First-principles data

Crystal & System & Functional & Remark & Change in the mean binding-energy difference O 1s less In 3d (relative to crystalline In2O3, highest of 6 quenched samples) [eV] & Between-sample variability (1 s.d.) of the shift in the mean O 1s binding energy referenced to In 3d, for 6 quenched samples [eV] & Change in the mean binding-energy difference O 1s less Zn 2p (relative to crystalline ZnO, mean over 6 quenched samples) [eV] & Change in the mean binding-energy difference O 1s less Zn 2p (relative to crystalline ZnO, lowest of 6 quenched samples) [eV] & Change in the mean binding-energy difference O 1s less Zn 2p (relative to crystalline ZnO, highest of 6 quenched samples) [eV] & Between-sample variability (1 s.d.) of the shift in the mean O 1s binding energy referenced to Zn 2p, for 6 quenched samples [eV] \\
\hline
In-Ga-Zn oxide (amorphous, 4:2:3 metal atomic ratio) & no defects & LAK ΔSCF on r²SCAN geometries & such values missed their lab check; a learned potential made the glass & 0.16 & 0.07 & -0.29 & -0.39 & -0.19 & 0.08 \\